First-principles data

We ran TM on NbAsS (Immm) (+3% uniaxial strain along [001]) and found that its calculated E$_{gap}$ is 0.00 eV.